First-principles data

With DFT-r2SCAN, we obtain for hexagonal Au1 Mg1 Zn1 [P-62m] a V/N of 18 Å³/atom.
Calculations on tetragonal Ag3 Ba2 Mg1 Sb4 [P-4m2] with r2SCAN+rVV10 yield a V/N of 27 Å³/atom.
Calculations on orthorhombic Ag1 Au2 In2 Mg1 Y3 [Amm2] with DFT-r2SCAN yield a V/N of 23 Å³/atom.
Calculations on triclinic Ag10 Ge4 O13 [P-1] with DFT-r2SCAN yield a V/N of 14 Å³/atom.
With DFT-r2SCAN, we obtain for tetragonal O1 Si2 Sr2 Y2 [I4/mmm] a V/N of 25 Å³/atom.
With DFT-r2SCAN, we obtain for triclinic In1 Pd3 Pt1 [P-1] a V/N of 16 Å³/atom.
With DFT-r2SCAN, we obtain for tetragonal Pt4 Ta3 [I4/mmm] a V/N of 16 Å³/atom.
Calculations on NaAg3TiS4 [P-43m] with DFT-r2SCAN yield a V/N of 24 Å³/atom.